With LAK ΔSCF on r²SCAN geometries, we obtain for an In atom (with a share of the trapped electrons; neighbours O at 2.12, 2.13, 2.13 and 2.14 Å; nearest metal In at 2.89 Å; 2.88 Å from the defect) at interstitial H (charge -1; as a hydroxyl; nearest metals Zn at 2.4 Å, Zn at 2.4 Å, Ga at 2.5 Å, Zn at 2.6 Å and Ga at 2.8 Å) in In-Ga-Zn oxide (amorphous, 4:2:3 metal atomic ratio) (remark: not checked against measurements; a learned potential made the glass; it may ionize in a larger cell; metals trap two of the electrons, and in HSE06 such forms are almost never as stable as charge +1; without the cell's charged background, about 0.2 eV higher per unit of positive charge) a ΔBE(In 3d) relative to the In mean in the defect-free film of -0.54 eV.